a learned potential, harmonic, on a structure that the potential relaxed and DFT didn't run on CaPt₃As in I4mm, element: Pt finished: minimum optical mode frequency at Γ from a machine-learning force field (MLFF, imaginary modes negative) = 95 cm⁻¹, ML-potential frequency of the top Gamma-point phonon excluding the LO shift = 307 cm⁻¹, lowest cell-doubling zone-boundary phonon frequency (MLIP, imaginary modes shown as negative) = 45 cm⁻¹, largest imaginary phonon frequency from a machine-learning potential (given as negative, 0 if none) = 0 cm⁻¹, upper limit of the phonon spectrum predicted by an ML potential = 313 cm⁻¹, MLIP-predicted mean phonon wavenumber = 144 cm⁻¹
r2SCAN+rVV10 run on LiAcSb₂ in P4/nmm finished: D_calc = 6.97 g cm⁻³, energy relative to the most stable decomposition products = -42 meV/atom, cohesion energy = 3.81 eV/atom, total density of states (TDOS) at EF = 0.19 per eV per atom
r2SCAN+rVV10 run on TlSbP₂Se₆ in P2₁ (remark: without LO-TO splitting) finished: highest Γ-point phonon frequency = 507 cm⁻¹
PBEsol with the coupling to phonons run on RaBa in Pm-3m finished: γ = 6.77 mJ/(mol K²)